Relaxed structures from a DFT study of Fe on Ge's site at the perfect screw dislocation in Ge (Fd-3m)

They can include metastable forms and reference structures, such as a clean host or a free molecule. Learned potentials proposed many of the starting structures, and made any amorphous part.

The defect in the dipole's cell (FeGe575, net moment 2 μB), relaxed in r2SCAN:
576
Lattice="21.2816 -19.7002 2.0054 20.7081 19.7002 -2.014 0 0 16.0607" pbc="T T T"
Ge 30.176 10.248 -1.002
Ge 27.845 9.467 -0.775
Ge 13.867 6.908 -0.663
Ge 13.871 9.369 -0.733
Ge 25.531 6.185 -0.566
Ge 16.189 10.209 -0.587
Ge 23.177 10.283 -0.569
Ge 16.184 12.67 -0.553
Ge 25.487 13.587 -0.607
Ge 18.556 6.139 -0.492
Ge 20.872 6.982 -0.482
Ge 20.859 9.442 -0.525
Ge 23.166 12.746 -0.514
Ge 18.499 13.51 -0.472
Ge 18.59 3.681 -0.346
Ge 18.47 15.969 -0.333
Ge 20.777 16.822 -0.309
Ge 20.701 19.277 -0.051
Ge 14.191 -0.473 0.049
Ge 16.45 0.38 -0.035
Ge 40.79 0.404 0.005
Ge 33.676 0.357 0.053
Ge 5.833 0.471 0.088
Ge 25.757 -3.667 0.4
Ge 14.116 -2.938 0.374
Ge 30.293 0.418 0.419
Ge 5.713 2.921 0.375
Ge 36.078 3.649 0.424
Ge 28.082 -2.834 0.539
Ge 33.761 2.808 0.595
Ge 8.047 3.673 0.629
Ge 11.827 -6.296 0.749
Ge 11.836 -3.875 0.67
Ge 8.047 6.154 0.73
Ge 30.468 -6.951 0.855
Ge 31.359 6.965 0.881
Ge 10.361 9.428 1.001
Ge 31.359 9.429 0.955
Ge 9.473 -6.989 1.086
Ge 10.361 6.958 1.085
Ge 32.772 -6.112 1.195
Ge 32.746 -3.604 1.249
Ge 29.016 6.235 1.193
Ge 12.693 10.213 1.219
Ge 29.015 3.797 1.261
Ge 26.679 10.284 1.281
Ge 26.675 12.754 1.347
Ge 7.061 -2.776 1.441
Ge 12.754 2.799 1.402
Ge 15.053 6.108 1.392
Ge 17.363 9.403 1.438
Ge 24.352 9.467 1.42
Ge 15.008 13.494 1.44
Ge 15.073 3.646 1.547
Ge 22.046 6.166 1.533
Ge 17.373 6.943 1.489
Ge 24.363 7.006 1.451
Ge 19.68 10.244 1.482
Ge 19.667 12.702 1.528
Ge 21.981 13.545 1.519
Ge 4.747 -3.643 1.565
Ge 35.09 -2.916 1.586
Ge 26.725 2.905 1.577
Ge 10.753 -0.567 1.677
Ge 19.766 2.857 1.697
Ge 22.074 3.705 1.67
Ge 21.946 16.003 1.666
Ge 35.003 -0.462 1.928
Ge 26.701 0.441 1.888
Ge 17.545 -0.452 2.033
Ge 24.423 -0.404 1.975
Ge 2.28 0.437 1.991
Ge 12.971 0.371 1.964
Ge 19.849 0.403 1.976
Ge 37.319 0.39 2.013
Ge 6.97 -0.341 2.118
Ge 20.033 -16.84 2.281
Ge 22.341 -15.986 2.301
Ge 22.242 -3.697 2.298
Ge 17.597 -2.909 2.276
Ge 24.552 -2.848 2.339
Ge 22.32 -13.527 2.435
Ge 19.959 -6.997 2.438
Ge 22.275 -6.155 2.446
Ge 15.289 -3.754 2.383
Ge 37.262 2.837 2.372
Ge 4.542 3.739 2.389
Ge 17.662 -12.758 2.483
Ge 24.635 -12.685 2.511
Ge 17.652 -10.296 2.531
Ge 24.636 -10.224 2.543
Ge 19.97 -9.457 2.485
Ge 15.302 -6.212 2.524
Ge 15.339 -13.587 2.581
Ge 26.961 -6.92 2.615
Ge 10.624 -2.893 2.617
Ge 12.986 -9.498 2.739
Ge 26.953 -9.378 2.682
Ge 12.988 -7.046 2.743
Ge 29.321 -3.647 2.679
Ge 32.551 3.678 2.696
Ge 29.299 -6.121 2.806
Ge 9.2 3.008 2.763
Ge 32.547 6.138 2.826
Ge 30.119 0.609 3.013
Ge 30.176 10.264 3.019
Ge 9.1 0.597 3.05
Ge 33.973 -7.024 3.207
Ge 8.298 -6.131 3.164
Ge 30.202 3.022 3.227
Ge 11.55 6.117 3.164
Ge 8.313 -3.656 3.285
Ge 31.636 -2.873 3.332
Ge 11.553 3.645 3.311
Ge 27.855 6.998 3.266
Ge 13.863 9.405 3.282
Ge 27.849 9.465 3.261
Ge 13.873 6.938 3.353
Ge 16.189 10.219 3.427
Ge 23.173 10.275 3.444
Ge 25.482 13.574 3.396
Ge 18.548 6.131 3.521
Ge 25.53 6.192 3.454
Ge 20.866 6.975 3.529
Ge 20.854 9.435 3.487
Ge 16.178 12.679 3.461
Ge 23.163 12.736 3.497
Ge 18.494 13.518 3.544
Ge 36.273 -3.746 3.586
Ge 3.541 -2.839 3.634
Ge 16.265 2.82 3.615
Ge 25.551 3.733 3.58
Ge 38.583 -2.907 3.698
Ge 23.245 2.889 3.699
Ge 18.579 3.671 3.665
Ge 18.466 15.978 3.687
Ge 20.772 16.826 3.711
Ge 27.978 -0.343 3.882
Ge 38.537 -0.45 3.961
Ge 3.372 -0.395 3.988
Ge 21.021 -0.421 4.008
Ge 16.311 0.373 3.987
Ge 23.311 0.435 3.968
Ge 40.837 0.403 4.004
Ge 20.693 19.279 4.001
Ge 13.992 -0.489 4.098
Ge 33.982 0.384 4.053
Ge 5.631 0.458 4.068
Ge 23.518 -16.809 4.28
Ge 18.868 -16.022 4.329
Ge 18.768 -3.729 4.3
Ge 21.075 -2.876 4.273
Ge 31.774 -0.57 4.34
Ge 18.794 -6.187 4.439
Ge 25.75 -3.642 4.415
Ge 14.113 -2.938 4.388
Ge 5.71 2.921 4.393
Ge 36.07 3.652 4.444
Ge 18.837 -13.562 4.468
Ge 25.807 -13.504 4.521
Ge 21.153 -12.718 4.455
Ge 21.144 -10.258 4.495
Ge 23.463 -9.416 4.535
Ge 16.479 -7.025 4.519
Ge 23.456 -6.954 4.48
Ge 28.067 -2.783 4.529
Ge 14.17 -12.774 4.638
Ge 16.484 -9.484 4.556
Ge 25.776 -6.109 4.576
Ge 11.779 -3.688 4.646
Ge 33.75 2.812 4.597
Ge 28.129 -12.687 4.694
Ge 14.168 -10.321 4.699
Ge 28.13 -10.229 4.706
Ge 7.99 3.859 4.685
Ge 11.781 -6.168 4.751
Ge 8.001 6.278 4.761
Ge 30.468 -6.985 4.882
Ge 31.355 6.966 4.896
Ge 30.459 -9.446 4.959
Ge 10.365 9.427 5.02
Ge 31.356 9.429 4.969
Ge 9.466 -6.969 5.112
Ge 10.356 6.967 5.095
Ge 32.823 -6.293 5.214
Ge 29.039 6.164 5.243
Ge 32.832 -3.872 5.281
Ge 29.037 3.693 5.343
Ge 12.696 10.206 5.269
Ge 26.663 10.304 5.292
Ge 7.071 -2.818 5.423
Ge 12.764 2.762 5.449
Ge 15.049 6.098 5.406
Ge 24.347 9.467 5.436
Ge 26.659 12.763 5.364
Ge 22.038 6.169 5.546
Ge 17.371 6.939 5.505
Ge 24.354 7.007 5.467
Ge 17.361 9.402 5.452
Ge 19.681 10.243 5.496
Ge 19.668 12.705 5.542
Ge 15.013 13.486 5.467
Ge 21.987 13.548 5.532
Ge 4.752 -3.664 5.567
Ge 35.108 -2.935 5.603
Ge 26.711 2.92 5.6
Ge 15.081 3.628 5.567
Ge 9.066 0.55 5.694
Ge 19.758 2.859 5.708
Ge 22.065 3.711 5.681
Ge 21.953 16.01 5.68
Ge 26.818 0.469 5.889
Ge 17.543 -0.455 5.996
Ge 35.187 -0.473 5.961
Ge 6.848 -0.389 5.984
Ge 24.505 -0.39 5.997
Ge 19.828 0.403 5.959
Ge 37.443 0.377 6.031
Ge 12.855 0.327 6.128
Ge 2.285 0.434 6.063
Ge 20.048 -16.843 6.295
Ge 22.353 -15.994 6.313
Ge 22.249 -3.689 6.317
Ge 17.589 -2.909 6.281
Ge 15.284 -3.758 6.401
Ge 24.56 -2.837 6.364
Ge 37.278 2.822 6.375
Ge 4.539 3.738 6.403
Ge 22.328 -13.534 6.45
Ge 17.662 -12.752 6.501
Ge 24.643 -12.692 6.526
Ge 17.654 -10.292 6.549
Ge 19.971 -9.452 6.504
Ge 19.962 -6.993 6.458
Ge 15.302 -6.215 6.531
Ge 22.278 -6.149 6.464
Ge 15.343 -13.589 6.607
Ge 24.634 -10.234 6.558
Ge 26.95 -6.953 6.623
Ge 9.2 2.875 6.632
Ge 12.98 -9.49 6.726
Ge 26.959 -9.418 6.69
Ge 12.98 -7.032 6.708
Ge 29.268 -3.667 6.663
Ge 32.508 3.643 6.723
Ge 29.274 -6.137 6.813
Ge 10.626 -3.021 6.78
Ge 32.525 6.117 6.838
Ge 31.72 -0.623 6.952
Ge 30.173 10.257 7.033
Ge 10.725 -0.611 7.063
Ge 8.278 -6.128 7.19
Ge 31.621 -3.035 7.205
Ge 11.529 6.11 7.174
Ge 33.979 -7.041 7.283
Ge 8.275 -3.658 7.334
Ge 11.512 3.636 7.297
Ge 27.834 7.034 7.252
Ge 13.869 9.369 7.302
Ge 27.839 9.483 7.258
Ge 30.191 2.885 7.358
Ge 13.866 6.909 7.369
Ge 16.188 10.209 7.445
Ge 25.489 13.583 7.424
Ge 18.557 6.139 7.539
Ge 25.524 6.195 7.466
Ge 20.874 6.981 7.549
Ge 20.859 9.441 7.505
Ge 23.178 10.282 7.462
Ge 16.181 12.67 7.481
Ge 23.166 12.744 7.516
Ge 36.276 -3.757 7.606
Ge 3.56 -2.844 7.642
Ge 16.286 2.829 7.642
Ge 25.537 3.738 7.604
Ge 18.495 13.51 7.562
Ge 38.579 -2.909 7.724
Ge 23.23 2.892 7.709
Ge 18.593 3.681 7.686
Ge 18.464 15.97 7.704
Ge 20.771 16.822 7.726
Ge 33.841 0.315 7.905
Ge 23.275 0.435 7.949
Ge 38.53 -0.458 8.025
Ge 3.505 -0.395 8.021
Ge 20.979 -0.422 8.005
Ge 27.836 -0.394 8.011
Ge 16.456 0.383 7.996
Ge 40.808 0.403 8.045
Ge 20.686 19.275 8.002
Ge 14.196 -0.471 8.079
Ge 5.827 0.469 8.123
Ge 23.514 -16.808 8.309
Ge 18.873 -16.02 8.338
Ge 18.757 -3.725 8.312
Ge 21.062 -2.876 8.284
Ge 30.046 0.56 8.27
Ge 25.747 -3.666 8.431
Ge 14.118 -2.935 8.405
Ge 5.711 2.919 8.408
Ge 36.068 3.623 8.441
Ge 18.842 -13.563 8.48
Ge 25.809 -13.504 8.546
Ge 21.155 -12.721 8.466
Ge 21.145 -10.262 8.509
Ge 23.461 -9.422 8.549
Ge 16.467 -7.028 8.536
Ge 23.452 -6.963 8.496
Ge 18.782 -6.185 8.454
Ge 16.475 -9.487 8.572
Ge 25.771 -6.128 8.588
Ge 28.064 -2.823 8.571
Ge 33.754 2.754 8.568
Ge 14.149 -12.772 8.652
Ge 14.148 -10.304 8.711
Ge 11.838 -3.873 8.7
Ge 8.045 3.67 8.661
Ge 28.122 -12.667 8.76
Ge 28.125 -10.214 8.751
Ge 11.827 -6.292 8.781
Ge 8.044 6.15 8.762
Ge 30.46 -6.976 8.891
Ge 31.353 6.969 8.915
Ge 30.461 -9.441 8.974
Ge 10.358 9.422 9.035
Ge 31.36 9.431 8.987
Ge 9.473 -6.983 9.118
Ge 10.36 6.954 9.118
Ge 32.781 -6.189 9.237
Ge 29 6.274 9.241
Ge 32.777 -3.723 9.316
Ge 28.991 3.854 9.316
Ge 12.692 10.202 9.265
Ge 26.68 10.285 9.32
Ge 12.755 2.801 9.434
Ge 15.053 6.11 9.425
Ge 26.675 12.755 9.381
Ge 7.061 -2.777 9.472
Ge 17.374 6.944 9.52
Ge 24.363 7.008 9.488
Ge 17.362 9.403 9.469
Ge 24.352 9.469 9.454
Ge 19.68 10.243 9.513
Ge 15.004 13.488 9.477
Ge 21.981 13.544 9.55
Ge 4.748 -3.646 9.596
Ge 35.096 -2.938 9.612
Ge 26.711 2.917 9.609
Ge 15.074 3.648 9.579
Ge 22.047 6.166 9.567
Ge 19.667 12.702 9.56
Ge 10.756 -0.565 9.706
Ge 19.768 2.858 9.732
Ge 22.076 3.706 9.708
Ge 21.945 16.002 9.698
Ge 34.974 -0.491 9.933
Ge 26.626 0.454 9.93
Ge 24.372 -0.399 10.014
Ge 2.268 0.434 10.036
Ge 12.974 0.372 9.994
Ge 19.852 0.404 10.015
Ge 37.288 0.369 10.031
Ge 17.548 -0.451 10.068
Ge 6.97 -0.342 10.15
Ge 20.038 -16.841 10.314
Ge 22.343 -15.987 10.333
Ge 22.236 -3.7 10.327
Ge 17.598 -2.909 10.308
Ge 15.29 -3.753 10.414
Ge 24.539 -2.845 10.367
Ge 37.25 2.819 10.396
Ge 4.539 3.737 10.422
Ge 22.32 -13.528 10.467
Ge 17.656 -12.766 10.512
Ge 24.634 -12.688 10.542
Ge 19.966 -9.461 10.515
Ge 19.956 -7.001 10.469
Ge 22.27 -6.157 10.476
Ge 15.335 -13.608 10.606
Ge 17.649 -10.304 10.561
Ge 24.633 -10.228 10.574
Ge 26.953 -6.929 10.643
Ge 15.303 -6.211 10.555
Ge 10.625 -2.891 10.647
Ge 26.948 -9.385 10.712
Ge 29.302 -3.665 10.699
Ge 32.548 3.633 10.702
Ge 12.986 -9.496 10.77
Ge 12.99 -7.045 10.775
Ge 29.286 -6.133 10.832
Ge 9.2 3.008 10.794
Ge 32.547 6.103 10.84
Ge 30.113 0.566 10.868
Ge 9.101 0.598 11.079
Ge 30.178 10.263 11.052
Ge 8.299 -6.129 11.197
Ge 30.201 2.971 11.222
Ge 11.55 6.118 11.197
Ge 33.97 -7.041 11.264
Ge 8.315 -3.654 11.316
Ge 31.62 -2.923 11.312
Ge 11.553 3.645 11.343
Ge 27.857 7.003 11.321
Ge 13.863 9.404 11.323
Ge 27.85 9.468 11.306
Ge 13.873 6.937 11.39
Ge 25.484 13.574 11.429
Ge 25.532 6.193 11.492
Ge 20.855 9.435 11.519
Ge 16.189 10.218 11.46
Ge 23.174 10.275 11.477
Ge 16.177 12.677 11.495
Ge 23.164 12.736 11.528
Ge 36.259 -3.754 11.625
Ge 16.267 2.82 11.647
Ge 25.558 3.734 11.622
Ge 18.549 6.131 11.553
Ge 20.866 6.975 11.562
Ge 18.493 13.517 11.575
Ge 38.566 -2.909 11.736
Ge 3.542 -2.842 11.666
Ge 23.251 2.889 11.738
Ge 18.58 3.671 11.698
Ge 18.46 15.978 11.718
Ge 20.768 16.825 11.742
Ge 27.986 -0.337 11.86
Ge 38.458 -0.456 12.02
Ge 3.374 -0.397 12.023
Ge 33.868 0.33 12.043
Ge 16.313 0.373 12.02
Ge 23.313 0.435 12.027
Ge 20.682 19.279 12.029
Ge 13.993 -0.488 12.13
Ge 21.023 -0.42 12.056
Ge 40.782 0.396 12.055
Ge 5.633 0.458 12.101
Ge 23.514 -16.811 12.315
Ge 18.768 -3.73 12.332
Ge 21.076 -2.877 12.307
Ge 31.652 -0.653 12.277
Ge 18.855 -16.03 12.356
Ge 25.747 -3.64 12.434
Ge 14.114 -2.937 12.419
Ge 5.711 2.922 12.424
Ge 18.832 -13.569 12.497
Ge 21.148 -12.722 12.485
Ge 21.142 -10.261 12.525
Ge 23.455 -6.955 12.51
Ge 18.792 -6.189 12.47
Ge 28.059 -2.773 12.546
Ge 36.052 3.634 12.466
Ge 25.805 -13.505 12.552
Ge 16.48 -9.489 12.585
Ge 23.461 -9.418 12.565
Ge 16.477 -7.029 12.55
Ge 25.774 -6.107 12.602
Ge 33.738 2.773 12.615
Ge 14.165 -12.788 12.661
Ge 28.127 -12.689 12.726
Ge 14.165 -10.332 12.727
Ge 28.127 -10.231 12.736
Ge 11.78 -3.687 12.677
Ge 7.991 3.86 12.716
Ge 11.782 -6.167 12.782
Ge 8.002 6.281 12.792
Ge 30.46 -6.986 12.912
Ge 31.365 6.944 12.918
Ge 30.455 -9.448 12.99
Ge 31.359 9.413 12.995
Ge 9.467 -6.969 13.144
Ge 10.357 6.971 13.127
Ge 10.364 9.434 13.051
Ge 32.802 -6.279 13.257
Ge 32.782 -3.849 13.319
Ge 29.06 6.119 13.275
Ge 12.691 10.22 13.305
Ge 26.664 10.306 13.33
Ge 29.08 3.626 13.374
Ge 15.05 6.094 13.437
Ge 26.659 12.765 13.399
Ge 7.073 -2.817 13.453
Ge 12.764 2.761 13.48
Ge 17.371 6.938 13.536
Ge 24.354 7.006 13.502
Ge 17.363 9.401 13.482
Ge 24.347 9.467 13.469
Ge 19.682 10.243 13.526
Ge 15.011 13.491 13.499
Ge 4.754 -3.664 13.598
Ge 35.071 -2.952 13.637
Ge 26.737 2.906 13.633
Ge 15.081 3.626 13.598
Ge 22.039 6.169 13.58
Ge 19.671 12.704 13.57
Ge 21.988 13.548 13.561
Ge 9.069 0.551 13.722
Ge 19.76 2.858 13.741
Ge 22.068 3.71 13.716
Ge 21.956 16.01 13.707
Ge 26.901 0.458 13.928
Ge 17.543 -0.456 14.031
Ge 34.985 -0.503 14.034
Ge 6.854 -0.389 14.014
Ge 24.56 -0.389 14.04
Ge 19.828 0.403 14
Ge 2.279 0.435 14.092
Ge 37.3 0.361 14.101
Ge 12.853 0.326 14.159
Ge 20.031 -16.847 14.327
Ge 22.342 -15.998 14.345
Ge 22.256 -3.687 14.348
Ge 17.59 -2.911 14.313
Ge 15.284 -3.759 14.432
Ge 24.572 -2.839 14.394
Ge 37.245 2.818 14.413
Ge 4.539 3.741 14.433
Ge 22.324 -13.536 14.48
Ge 17.654 -12.76 14.529
Ge 19.969 -9.455 14.533
Ge 19.963 -6.994 14.488
Ge 22.28 -6.149 14.494
Ge 15.335 -13.602 14.631
Ge 24.642 -12.691 14.557
Ge 17.651 -10.298 14.579
Ge 24.637 -10.228 14.587
Ge 26.96 -6.936 14.65
Ge 15.302 -6.218 14.561
Ge 26.964 -9.408 14.719
Ge 12.979 -7.036 14.738
Ge 29.289 -3.624 14.668
Ge 9.201 2.875 14.662
Ge 12.98 -9.497 14.753
Ge 29.286 -6.108 14.84
Ge 10.626 -3.021 14.81
Fe 31.808 -0.416 14.801
Ge 32.541 3.635 14.757
Ge 32.535 6.111 14.867
Ge 10.724 -0.611 15.094
Ge 8.278 -6.128 15.221
Ge 31.597 -2.786 15.176
Ge 11.53 6.111 15.204
Ge 33.97 -7.018 15.319
Ge 11.513 3.637 15.327
Ge 27.847 7.01 15.273
Ge 8.275 -3.658 15.365
Ge 30.268 2.771 15.381
Ge 36.263 -3.751 15.637
Ge 25.552 3.726 15.631
Ge 3.562 -2.842 15.67
Ge 16.284 2.827 15.671
Ge 23.241 2.888 15.739
Ge 38.57 -2.911 15.755
Ge 38.498 -0.457 16.045
Ge 3.513 -0.393 16.043
Ge 20.997 -0.421 16.037
Ge 23.305 0.431 15.98
Ge 27.993 -0.4 16.054
Ge 23.512 -16.806 16.337
Ge 18.761 -3.724 16.343
Ge 21.069 -2.876 16.315
Ge 18.853 -16.033 16.369
Ge 18.831 -13.571 16.509
Ge 21.149 -12.726 16.496
Ge 21.142 -10.265 16.538
Ge 23.455 -6.962 16.526
Ge 18.784 -6.184 16.484
Ge 25.811 -13.499 16.576
Ge 16.476 -9.487 16.602
Ge 23.461 -9.423 16.579
Ge 16.468 -7.027 16.566
Ge 25.777 -6.128 16.617
Ge 14.155 -12.772 16.68
Ge 14.149 -10.304 16.74
Ge 28.125 -12.66 16.79
Ge 28.13 -10.203 16.781
Ge 30.466 -9.424 17.004
